DFT results

According to PBE0-D3(BJ)/SMD//B3LYP-D4, the aqueous oxidation of the Si-H bond of Si(OSiH3)2(SiH3)-H (a cluster model of silicon's native oxide) by H2O2 (3 extra explicit H2O, [etchant] = 1 M, multistep oxidation pathway) (remark: this method missed its lab check; in ωB97M-V/SMD it lies below a neighboring minimum, so is no barrier from that side) has a Gibbs energy of the first transition state relative to the separated reactants (Si-O forms and H transfer, 25 °C) of 60.8 kJ/mol.
At the ωB97M-V/SMD//B3LYP-D4 level, the aqueous cleavage of the Si-O bond of Si(CH3)3-OSi(OH)3 (a cluster model of a silylated oxide or low-k film) by HF2⁻ (3 further explicit waters, etchant at 1 mol/L, associative path) (remark: this method missed its lab check; in ωB97M-V/SMD it lies below a neighboring minimum, so is no barrier from that side) shows a Gibbs energy of the first transition state relative to the separated reactants (Si-F forms and 2 H transfers, 25 °C) of 81.4 kJ/mol and a Gibbs energy of the second transition state relative to the separated reactants (Si-O breaks and H transfer, 25 °C) of 70.9 kJ/mol.
According to r²SCAN-D4/SMD//B3LYP-D4, the aqueous cleavage of the Si-O bond of Si(CH3)2-O in the ring Si(CH3)2O(SiH2O)2 (a cluster model of a low-k organosilicate) by HF (associative pathway, 3 additional explicit waters, etchant concentration 1 mol/L) (remark: this method missed its lab check; in ωB97M-V/SMD it lies below a neighboring minimum, so is no barrier from that side) has a Gibbs energy of the first transition state relative to the separated reactants (Si-F forms and 2 H transfers, 25 °C) of 75.5 kJ/mol and a Gibbs energy of the second transition state relative to the separated reactants (Si-O breaks and 2 H transfers, 25 °C) of 78.9 kJ/mol.
At the ωB97M-V/SMD//B3LYP-D4 level, the aqueous oxidation of the Si-Si bond of Si(SiH3)F2-SiH3 (a cluster model of silicon) by HO2⁻ (3 further explicit waters, etchant at 1 mol/L, multistep oxidation) (remark: this method missed its lab check; no saddle was found, so a constrained structure stands in for it) shows a Gibbs energy of the first transition state relative to the separated reactants (Si-O forms, 25 °C) of 18.2 kJ/mol.
According to PBE0-D3(BJ)/SMD//B3LYP-D4, the aqueous cleavage of the Si-Si bond of SiH(OH)-Si on an edge of a ten-atom cage cut from silicon and capped with H, as on a (100) face (a cluster model of silicon) by HF (3 further explicit waters, etchant at 1 mol/L, associative path) (remark: this method missed its lab check; in ωB97M-V/SMD it lies below a neighboring minimum, so is no barrier from that side) has a Gibbs energy of the first transition state relative to the separated reactants (Si-F forms and 2 H transfers, 25 °C) of 51.5 kJ/mol.
According to r²SCAN-D4/SMD//B3LYP-D4, the aqueous Ge(GeH3)3-H + OH⁻ reaction (Ge–H scission in a cluster model of Ge) (3 extra explicit H2O, [etchant] = 1 M, direct route, no adduct) (remark: this method missed its lab check; no saddle was found, so a constrained structure stands in for it) has a Gibbs energy of the first transition state relative to the separated reactants (Ge-O forms and Ge-H breaks, 25 °C) of 126.8 kJ/mol.
At the ωB97M-V/C-PCM//B3LYP-D4 level, the aqueous cleavage of the Si-O bond of Si(CH3)(OH)2-OSiH3 (a cluster model of a low-k organosilicate) by water (3 further explicit waters, in pure water, associative path) (remark: this method missed its lab check; in ωB97M-V/SMD it lies below a neighboring minimum, so is no barrier from that side) shows a Gibbs energy of the first transition state relative to the separated reactants (Si-O forms and 2 H transfers, 25 °C) of 109.6 kJ/mol and a Gibbs energy of the second transition state relative to the separated reactants (Si-O breaks and H transfer, 25 °C) of 107.2 kJ/mol.
According to ωB97M-V/SMD//B3LYP-D4, the aqueous cleavage of the Si-O bond of Si(OSi(OH)3)(OH)2-OSi(OH)3 (a cluster model of SiO2) by water (extra explicit H2O: 3, medium: pure water, mechanism: associative) (remark: this method missed its lab check; in ωB97M-V/SMD it lies below a neighboring minimum, so is no barrier from that side) has a Gibbs energy of the first transition state relative to the separated reactants (Si-O forms and 2 H transfers, 25 °C) of 71.1 kJ/mol and a Gibbs energy of the second transition state relative to the separated reactants (H transfer, 25 °C) of 70.2 kJ/mol.